Simulation summary

cesium lithium bismuth bromide (Cs2LiBiBr6) (No. 225)
functional: PBE+D3
conduction-band effective mass: 0.49 m0

MgCdTe2 (Pmn21)
functional: PBE
density: 4.591 g/cm^3
average distance from each atom to its closest neighbor: 2.830 angstrom
length of lattice vector a: 4.653 angstrom
b lattice parameter: 8.018 angstrom
c-axis length: 7.599 angstrom
mean Cd-site bond distance (CN = 4): 2.868 angstrom

Zn2SSe (No. 115)
functional: optB88-vdW
energy relative to the P63mc phase: -5.70 meV per atom

intermetallic TiMo (No. 221), constrained to the WMo lattice
functional: PBE
average DOS within approximately ±0.2 eV of the Fermi level: 1.796 states/eV per atom
⟨vF⟩: 4.058 10⁵ m/s
Drude plasma energy ħω_p averaged over directions: 8.277 eV
orientationally averaged ρλ figure of merit: 3.725 10⁻¹⁶ Ω m²

molybdenum oxide (MoO2) (No. 225)
functional: PBE
highest spin magnetic moment among all atomic sites: 1.808 Bohr magnetons
energy relative to the rutile phase: 100.5 meV per atom

intermetallic Pd2Co7Sn3 (No. 156)
functional: rSCAN
average DOS within approximately ±0.4 eV of the Fermi level: 0.748 states/eV per atom
spin polarization near EF: -54.01 %
highest spin magnetic moment among all atomic sites: 1.998 Bohr magnetons

SnSi5Ge6 (Cm)
functional: HSE06@PBE
theoretical band gap: 0.85 eV

AuCu5I6 (P3m1), +2% biaxial strain in the (11-20) plane
functional: PBEsol
length of lattice vector a: 4.287 angstrom
c-axis length: 21.64 angstrom
density: 6.285 g/cm^3
average distance from each atom to its closest neighbor: 2.612 angstrom
d_min(Cu–first shell): 2.592 angstrom
d_max from Cu to its first coordination shell: 2.618 angstrom

CuPt-ordered Ga2PAs, under an applied pressure of 1 GPa
functional: HSE06@PBE
theoretical band gap: 1.59 eV
lab value: GaP0.5As0.5 (alloy, F-43m) at ambient pressure: band gap 2.05 eV

ScH2F (P4/mmm), on the lattice of InH2F
functional: PW91
remark: without LO-TO splitting
maximum zone-center phonon frequency (no LO-TO splitting): 1604 cm⁻¹

double perovskite Cs2AgInBr6 (Fm-3m)
functional: MACE-MPA-0 (machine-learned potential)
formation enthalpy: -1.32 eV atom⁻¹

Ge4SSeTe2 (No. 6), ε_biax = -2.4% in the (001) plane, all other strains zero
functional: optB88-vdW
strain energy per atom: 9.207 meV per atom
direction-averaged in-plane stress σip (positive for tension): -2.339 GPa

intermetallic Au3Ag2In2Bi3 (No. 12)
functional: PBE
theoretical band gap: 0.00 eV

Pt2Pd3Ge2Sn3 (P3m1), at 6 GPa
functional: r2SCAN
average DOS within approximately ±0.2 eV of the Fermi level: 0.434 states/eV per atom

strontium zirconium hafnium oxide (Sr2ZrHfO6) (No. 225)
functional: PBE
remark: doubtful: it includes the strain energy of another functional's geometry
formation enthalpy: -3.34 eV atom⁻¹

Ga3AlN2AsP (No. 8)
functional: PBEsol
theoretical band gap: 0.00 eV

LiBiI4 (Imma), +1% biaxial strain in the (001) plane, other dimensions held
functional: PBE+D3(BJ)
remark: doubtful
orientationally averaged effective hole mass (harmonic average): 0.830 m0

NbO2 (I41/amd)
functional: PBE
average DOS within approximately ±0.2 eV of the Fermi level: 0.254 states/eV per atom

intermetallic CoNi3Cu8 (No. 221), biaxially strained by -3.6% in the (110) plane
functional: PBEsol
magnetic moment per atom: 0.13 μ_B/atom

Pb3Zr2TiO9 (Amm2)
functional: PBE
remark: without LO-TO splitting
maximum zone-center phonon frequency (no LO-TO splitting): 750 cm⁻¹

NbSi7C8 (No. 156)
functional: PET-OMAD-S (machine-learned potential)
cell volume per atom: 10.8 Å^3/atom

molybdenum platinum telluride (MoPtTe4) (No. 187)
functional: LDA
theoretical band gap: 0.00 eV

lithium tantalum niobium sulfide (Li2TaNbS6) (No. 146)
functional: PBEsol
theoretical lowest direct band-gap energy E_dir: 1.132 eV

Ge2Sn3 (No. 166)
functional: r2SCAN
density: 5.532 g/cm^3
average distance from each atom to its closest neighbor: 2.646 angstrom
length of lattice vector a: 4.398 angstrom
c-axis length: 53.90 angstrom
mean Sn-site bond distance (CN = 4): 2.725 angstrom